DFT results

At the GGA-PBEsol level, rock salt ZnO with Li on 4.17% of the cation sites and compensating vacancies on 2.08% of the O sites (stress-free, one quasi-random Zn46Li2O47 cell) (remark: the same calculation in r2SCAN+rVV10 missed its lab check) shows an energy relative to the wurtzite phase of 188.2 meV per formula unit.
According to r²SCAN, zinc blende AlN with Be on 8.33% of the cation sites and Ge on 8.33% of the cation sites (stress-free, one quasi-random Al40Be4Ge4N48 cell) (remark: not checked against measurements) has an energy relative to the wurtzite phase of 20.9 meV per formula unit.
At the HSE06 on r2SCAN+rVV10 geometries level, Hf/C co-substituted B1-Al0.75Sc0.25N (Hf on 2.08% of cation sites, C on 2.08% of anion sites) (fully relaxed, single Al35Sc12HfCN47 SQS) (remark: the same calculation in r2SCAN+rVV10 missed its lab check) shows an energy relative to the wurtzite phase of 155.6 meV per formula unit.
According to r²SCAN, rock-salt GaN co-doped with 4.17 at.% Sr and 4.17 at.% Ge (cation basis) (fully relaxed, single Ga44Sr2Ge2N48 SQS) (remark: the same calculation in r2SCAN+rVV10 missed its lab check) has an energy relative to the wurtzite phase of 891.1 meV per formula unit.
According to r²SCAN, zinc blende Al0.75Sc0.25N with P on 4.17% of the anion sites (stress-free, one quasi-random Al36Sc12P2N46 cell) (remark: not checked against measurements) has an energy relative to the wurtzite phase of 101.3 meV per formula unit.
According to r2SCAN+rVV10, ZnS, layered hexagonal, buckling suppressed by constraint, Mg dopant on 8.33% of cation sites (fully relaxed, single Zn44Mg4S48 SQS) (remark: not checked against measurements) has an energy relative to the wurtzite phase of 323.6 meV per formula unit.
At the r2SCAN+rVV10 level, rock-salt AlN co-doped with 8.33 at.% Ga and 8.33 at.% Y (cation basis) (fully relaxed, single Al40Ga4Y4N48 SQS) (remark: this method missed its lab check) shows an energy relative to the wurtzite phase of 379.6 meV per formula unit.
At the r2SCAN+rVV10 level, vacancy-compensated In-doped ZnO in the layered hexagonal phase, kept flat, with 12.5% In and 6.25% vacancies per cation site (fully relaxed, single Zn39In6O48 SQS) (remark: not checked against measurements) shows an energy relative to the wurtzite phase of 53.1 meV per formula unit.